Calculated properties

- CsAuSe2S(0 0 1) slab [C2/c, No. 15], 14.1 Å film: optB88-vdW ionization potential 5.03 eV